[PBE0-D3(BJ)//ωB97X-D3(BJ)] gas-phase electron-impact dissociative ionization Mo(allyl) + e⁻ → allyl⁺ + Mo + 2e⁻ (remark: not checked against measurements): reaction threshold energy from thermochemistry at 0 K = 9.91 eV
[ωB97M-V//ωB97X-D3(BJ)] gas-phase dissociative ionization e⁻ + PhCHO → C7H5O (SMILES O=[C]c1ccccc1) + H⁺ + 2 e⁻, parent molecule: benzaldehyde: reaction threshold energy from thermochemistry at 0 K = 17.29 eV
[r²SCAN-D4//ωB97X-D3(BJ)] gas-phase ion-pair formation e⁻ + Zn(acac) → Zn⁺ + acac⁻ + e⁻, acac: acetylacetonato (remark: not checked against measurements): reaction threshold energy from thermochemistry at 0 K = 8.58 eV
[B2GP-PLYP-D3(BJ)//ωB97X-D3(BJ)] Br⁻ production by DEA to gas-phase TeBr2 with TeBr as the neutral fragment (remark: not checked against measurements): reaction threshold energy from thermochemistry at 0 K = -1.22 eV
[ωB97M-V//ωB97X-D3(BJ)] appearance of O⁺ from gaseous PtO(OH)2 under electron impact (co-products: Pt(OH)2 + 2 e⁻) (remark: not checked against measurements; a ground state's spin is unsure): reaction threshold energy from thermochemistry at 0 K = 16.59 eV
[PBE0-D3(BJ)//ωB97X-D3(BJ)] the gas-phase dissociative ionization e⁻ + SiH(OSiH3) → Si(OSiH3) + H⁺ + 2 e⁻ (remark: not checked against measurements): reaction threshold energy from thermochemistry at 0 K = 16.62 eV
[PBE0-D3(BJ)//ωB97X-D3(BJ)] gas-phase dissociative electron attachment e⁻ + RuCpH(CO)2 → RuH(CO)2 + Cp⁻ (remark: not checked against measurements): reaction threshold energy from thermochemistry at 0 K = 2.75 eV
[ωB97M-V//ωB97X-D3(BJ)] SbCl2⁻ formation by electron attachment to gas-phase SbHCl2 with loss of a neutral hydrogen atom (remark: not checked against measurements; a ground state's spin is unsure): reaction threshold energy from thermochemistry at 0 K = 0.69 eV
[CCSD(T)//ωB97X-D3(BJ)] reaction AsOCl(g) + e⁻ → AsCl⁺(g) + O(g) + 2e⁻ (remark: not checked against measurements): reaction threshold energy from thermochemistry at 0 K = 14.19 eV
[PBE0-D3(BJ)//ωB97X-D3(BJ)] gas-phase dissociative electron attachment e⁻ + toluene → CH2Ph⁻ + H (remark: not checked against measurements): reaction threshold energy from thermochemistry at 0 K = 2.85 eV
[ωB97M-V//ωB97X-D3(BJ)] the gas-phase dissociative ionization e⁻ + Ti(O)H → TiO⁺ + H + 2 e⁻ (remark: not checked against measurements): reaction threshold energy from thermochemistry at 0 K = 9.44 eV
[CCSD(T)//ωB97X-D3(BJ)] electron ionization of gaseous SiCl(NCO) with neutral loss of SiCl to leave NCO⁺ and 2 free electrons (remark: not checked against measurements): reaction threshold energy from thermochemistry at 0 K = 16.40 eV